First-principles data

Crystal & Space group & Functional & Calculated least direct gap by G0W0 with spin-orbit coupling [eV] & Calculated excess of the least direct gap over the band gap by G0W0 with spin-orbit coupling [eV] \\
\hline
brownmillerite-type dicalcium aluminate & - & G0W0@r²SCAN & 6.43 & 0.00 \\
ZnWO4 & P2/c & G0W0@r²SCAN (with r²SCAN's spin-orbit coupling added) & 4.56 & 0.00 \\
cubic SrBa$_{3}$O$_{4}$ & Pm$\bar{3}$m & G0W0@r²SCAN (with r²SCAN's spin-orbit coupling added) & 3.95 & 0.00 \\
chalcopyrite InGaP2 & I-42d & G0W0@r²SCAN (with r²SCAN's spin-orbit coupling added) & 1.99 & 0.00 \\
orthorhombic TaAgRb$_{2}$S$_{4}$ & Fddd & G0W0@r²SCAN (with r²SCAN's spin-orbit coupling added) & 4.25 & 0.00 \\
hexagonal Ba$_{3}$As$_{2}$P & P$\bar{6}$2m & G0W0@r²SCAN (with r²SCAN's spin-orbit coupling added) & 1.46 & 0.23 \\
rhombohedral AlScCO & R$\bar{3}$m & G0W0@r²SCAN & 2.85 & 1.31 \\
hexagonal cadmium telluride & P6$_{2}$22 & G0W0@r²SCAN (with r²SCAN's spin-orbit coupling added) & 1.04 & 0.10 \\
tetragonal SnGa$_{2}$Te & I$\bar{4}$2d & G0W0@r²SCAN (with r²SCAN's spin-orbit coupling added) & 0.36 & 0.00 \\
trigonal In$_{2}$Mg$_{2}$Te$_{5}$ & P$\bar{3}$m1 & G0W0@r²SCAN (with r²SCAN's spin-orbit coupling added) & 1.23 & 0.00 \\
InAsSe & Pm & G0W0@r²SCAN (with r²SCAN's spin-orbit coupling added) & 1.80 & 0.03 \\
cubic perovskite strontium titanate & - & G0W0@r²SCAN (with r²SCAN's spin-orbit coupling added) & 3.99 & 0.37 \\
orthorhombic AgCaAsO$_{4}$ & Pnma & G0W0@r²SCAN (with r²SCAN's spin-orbit coupling added) & 4.16 & 0.07 \\
Mg4ZnSe5 & R3m & G0W0@r²SCAN (with r²SCAN's spin-orbit coupling added) & 3.47 & 0.00 \\
Na2Mg(CO3)2 & R-3 & G0W0@r²SCAN & 8.94 & 0.11 \\
trigonal ZnLi$_{2}$Se$_{2}$ & P3m1 & G0W0@r²SCAN (with r²SCAN's spin-orbit coupling added) & 2.99 & 0.00 \\